Calculated properties

At the r2SCAN+rVV10 level, a (112)-oriented surface of Mn(SCN)2 (manganese(II) thiocyanate) in C2/m, monoclinic shows a surface energy of 0.2 J/m².
At the r²SCAN level, Nb2O5Ta in P21/m, monoclinic shows a formation energy of -2.7 eV per atom.
According to r²SCAN, Nb2O3 in R-3 has a magnetic moment of 0.0 μB per atom.
At the HSE06 level, Nd2TiVO6 in C2/m (remark: 4f levels left out) shows a calculated least direct gap of 1.61 eV.